Calculated properties

| formula | symmetry | functional | electronic DOS in a window of about ±0.2 eV centered on the Fermi energy [states/eV per atom] |
|---|---|---|---|
| SrCoMgGa2 | P4/mmm | DFT-r2SCAN | 0.726 |